Computed values

formula & space group & case & method & remark & positron lifetime with Pt1 missing [ps] \\
\hline
In$_{5}$Pt$_{3}$ & C2/m & vacancy: Pt1 & r2SCAN, with the LDA for the positron, unrelaxed & may be much too long & 217 \\